Relaxed structures from a DFT study of the aqueous equilibrium [In(C10H13N2O8)(H2O)] + H2O ⇌ [In(C10H12N2O8)(H2O)2]⁻ + H⁺; ligand, in any protonation state: ethylenediaminetetraacetate

They can include metastable forms and fragments. Learned potentials proposed many of the starting structures.

A dissolved species (10 C, 15 H, 1 In, 2 N and 9 O atoms, singlet), relaxed in B3LYP-D4 in a continuum of water:
37
pbc="F F F"
In 0.623 1 0.201
O -1.352 2.078 1.089
C -2.355 1.372 1.072
O -3.565 1.832 1.285
C -2.299 -0.107 0.774
N -0.944 -0.613 1.019
C -0.684 -0.762 2.467
C 0.742 -0.407 2.889
O 1.416 0.376 2.125
O 1.16 -0.841 3.97
C -0.655 -1.877 0.294
C -0.4 -1.654 -1.188
N 0.717 -0.71 -1.43
C 0.576 -0.033 -2.734
C -0.253 1.252 -2.678
O -0.315 1.875 -1.554
O -0.779 1.665 -3.72
C 2.05 -1.314 -1.276
C 3.124 -0.261 -0.978
O 2.732 0.846 -0.457
O 4.308 -0.533 -1.222
H -2.565 -0.22 -0.288
H -3.059 -0.643 1.365
H -0.923 -1.782 2.803
H -1.335 -0.078 3.032
H -1.491 -2.584 0.419
H 0.227 -2.327 0.769
H -1.295 -1.241 -1.671
H -0.192 -2.624 -1.668
H 0.153 -0.712 -3.489
H 1.57 0.273 -3.094
H 2.335 -1.892 -2.169
H 2.042 -2.004 -0.419
O 1.335 3.1 0.676
H -3.549 2.801 1.421
H 2.182 3.121 1.154
H 0.718 3.627 1.21

A dissolved species (10 C, 17 H, 1 In, 2 N and 10 O atoms, singlet), relaxed in B3LYP-D4 in a continuum of water:
40
pbc="F F F"
In -0.855 -0.432 -0.682
O 0.635 2.579 -0.549
C -0.077 2.913 0.374
O -0.535 4.155 0.537
C -0.561 2.016 1.49
N -0.167 0.601 1.366
C -0.927 -0.182 2.368
C -2.365 -0.479 1.934
O -2.585 -0.566 0.673
O -3.226 -0.663 2.806
C 1.3 0.43 1.556
C 1.813 -0.874 0.963
N 1.451 -1.025 -0.464
C 1.532 -2.434 -0.884
C 0.314 -3.251 -0.452
O -0.781 -2.609 -0.273
O 0.427 -4.481 -0.338
C 2.216 -0.15 -1.364
C 1.409 0.296 -2.585
O 0.129 0.198 -2.528
O 2.018 0.762 -3.559
H -1.657 2.092 1.515
H -0.193 2.432 2.445
H -0.439 -1.158 2.505
H -0.93 0.331 3.342
H 1.805 1.281 1.089
H 1.539 0.456 2.631
H 1.394 -1.732 1.504
H 2.908 -0.917 1.088
H 2.452 -2.908 -0.508
H 1.558 -2.48 -1.983
H 2.502 0.769 -0.836
H 3.144 -0.636 -1.702
O -2.319 -1.295 -2.256
O -2.043 1.504 -1.197
H -2.814 -0.616 -2.743
H -3.005 1.382 -1.146
H -2.993 -1.875 -1.863
H -1.862 1.841 -2.089
H -0.211 4.725 -0.187

A dissolved species (10 C, 15 H, 1 In, 2 N and 9 O atoms, singlet), relaxed in B3LYP-D4 in a continuum of water:
37
pbc="F F F"
In 0.95 0.598 -0.446
O 2.555 -0.107 1.169
C 2.181 -0.948 1.982
O 2.991 -1.533 2.832
C 0.755 -1.427 2.055
N -0.16 -0.446 1.461
C -0.465 0.66 2.399
C -0.213 2.086 1.899
O 0.407 2.267 0.786
O -0.6 3.015 2.619
C -1.383 -1.099 0.928
C -2.082 -0.232 -0.105
N -1.209 0.055 -1.267
C -1.012 -1.123 -2.143
C 0.31 -1.884 -1.986
O 1.285 -1.324 -1.356
O 0.397 -3 -2.515
C -1.665 1.231 -2.027
C -0.526 1.938 -2.765
O 0.657 1.793 -2.289
O -0.798 2.646 -3.746
H 0.493 -1.678 3.094
H 0.727 -2.361 1.473
H 0.147 0.553 3.307
H -1.515 0.605 2.723
H -1.088 -2.06 0.486
H -2.085 -1.319 1.748
H -2.375 0.728 0.34
H -3.003 -0.741 -0.434
H -1.837 -1.84 -2.016
H -1.031 -0.799 -3.194
H -2.462 0.97 -2.74
H -2.076 1.97 -1.322
O 2.99 1.457 -0.973
H 3.913 -1.234 2.697
H 3.758 0.901 -0.76
H 3.067 1.686 -1.914

A dissolved species with 12 outer waters (10 C, 39 H, 1 In, 2 N and 21 O atoms, singlet), relaxed in B3LYP-D4 in a continuum of water:
73
pbc="F F F"
In 0.267 -0.556 -0.65
O -1.456 0.443 0.546
C -2.503 -0.21 0.643
O -3.64 0.325 0.946
C -2.516 -1.697 0.368
N -1.145 -2.222 0.387
C -0.658 -2.386 1.772
C 0.793 -1.966 1.993
O 1.366 -1.245 1.108
O 1.333 -2.295 3.066
C -0.978 -3.468 -0.398
C -0.968 -3.213 -1.897
N 0.102 -2.27 -2.3
C -0.237 -1.589 -3.564
C -1.098 -0.343 -3.373
O -1.02 0.265 -2.244
O -1.795 0.063 -4.316
C 1.435 -2.892 -2.369
C 2.549 -1.86 -2.189
O 2.239 -0.75 -1.645
O 3.707 -2.156 -2.546
H -2.962 -1.825 -0.629
H -3.172 -2.209 1.091
H -0.79 -3.423 2.116
H -1.249 -1.752 2.45
H -1.782 -4.183 -0.157
H -0.03 -3.925 -0.084
H -1.928 -2.786 -2.217
H -0.85 -4.172 -2.426
H -0.733 -2.277 -4.264
H 0.685 -1.239 -4.051
H 1.579 -3.436 -3.316
H 1.544 -3.617 -1.549
O 1.122 1.431 -0.225
H -3.542 1.372 0.97
H 1.212 1.59 0.762
H 0.642 2.239 -0.571
O 3.894 3.118 1.743
H 3.956 4.075 1.604
H 3.981 2.719 0.839
O 1.425 2.075 2.312
H 1.582 1.371 2.997
H 2.291 2.541 2.201
O 3.867 1.967 -0.737
H 4.398 1.171 -0.976
H 2.938 1.661 -0.683
O -2.102 1.003 3.914
H -1.798 1.797 3.415
H -3.013 1.199 4.176
O -2.426 2.562 -1.785
H -2.001 1.694 -2.005
H -2.897 2.844 -2.584
O -1.974 -1.242 -6.748
H -1.914 -0.811 -5.863
H -2.846 -1.663 -6.757
O -0.313 0.422 5.881
H -1.006 0.672 5.219
H -0.263 1.172 6.492
O -1.079 3.139 2.468
H -1.035 3.965 2.971
H -0.142 2.825 2.387
O -3.301 2.826 0.826
H -2.482 2.996 1.347
H -3.016 2.843 -0.119
O 5.425 -0.222 -1.527
H 4.831 -0.925 -1.892
H 5.881 -0.644 -0.783
O 1.895 0.223 4.238
H 1.135 0.291 4.866
H 1.826 -0.681 3.865
O -0.063 3.675 -1.019
H -0.217 4.176 -0.203
H -0.961 3.398 -1.323

A dissolved species with 12 outer waters (10 C, 41 H, 1 In, 2 N and 22 O atoms, singlet), relaxed in B3LYP-D4 in a continuum of water:
76
pbc="F F F"
In -0.023 -0.929 0.236
O 1.474 1.913 0.627
C 0.63 2.281 1.433
O 0.099 3.483 1.441
C 0.101 1.39 2.535
N 0.519 -0.02 2.405
C -0.286 -0.846 3.329
C -1.675 -1.181 2.796
O -1.835 -1.177 1.527
O -2.563 -1.489 3.612
C 1.973 -0.18 2.683
C 2.548 -1.436 2.048
N 2.282 -1.51 0.594
C 2.392 -2.9 0.12
C 1.189 -3.749 0.526
O 0.089 -3.118 0.736
O 1.312 -4.979 0.598
C 3.123 -0.606 -0.205
C 2.422 -0.135 -1.476
O 1.158 -0.297 -1.551
O 3.096 0.401 -2.375
H -0.994 1.454 2.521
H 0.437 1.803 3.503
H 0.219 -1.812 3.479
H -0.376 -0.362 4.314
H 2.493 0.705 2.306
H 2.139 -0.22 3.772
H 2.112 -2.33 2.512
H 3.633 -1.47 2.241
H 3.319 -3.372 0.482
H 2.422 -2.906 -0.981
H 3.358 0.295 0.374
H 4.078 -1.083 -0.475
O -1.307 -1.732 -1.395
O -1.096 0.982 -0.232
H -1.108 -1.476 -2.33
H -2.044 0.868 -0.504
H -1.883 -2.537 -1.374
H -0.681 1.524 -0.95
H 0.381 4.002 0.61
O -2.35 1.408 -3.49
H -2.913 1.145 -2.724
H -2.952 1.746 -4.169
O -3.635 0.737 -1.134
H -4.249 1.409 -0.8
H -3.939 -0.126 -0.743
O -0.151 2.506 -2.281
H -0.92 2.264 -2.85
H 0.598 1.993 -2.625
O -3.037 -3.775 -1.193
H -2.735 -4.275 -0.385
H -3.175 -4.427 -1.896
O -0.495 -0.667 -3.742
H 0.22 -0.362 -3.143
H -1.134 0.078 -3.771
O -4.197 -1.579 0.154
H -3.972 -2.336 -0.424
H -3.387 -1.459 0.706
O 5.045 2.253 -1.895
H 5.303 2.596 -2.763
H 4.411 1.52 -2.088
O -2.136 -4.729 1.146
H -1.346 -4.141 1.119
H -2.802 -4.274 1.713
O -4.19 -3.429 2.549
H -3.672 -2.707 2.981
H -4.573 -2.987 1.771
O 0.732 4.67 -0.809
H 1.708 4.517 -0.833
H 0.364 3.991 -1.423
O 3.289 3.786 -0.377
H 3.929 3.33 -0.972
H 2.744 3.062 -0.003
O -0.033 7.256 -1.467
H 0.259 6.336 -1.271
H 0.266 7.421 -2.374
